triclinic Tl₄H₄TeSe₃ (space group P1, No. 1) | PBEsol+D3(BJ) (remark: doubtful: it includes the strain energy of another functional's geometry) | mixing energy relative to TlHSe and TlHTe in the P1̄ structure: 3.071 meV/atom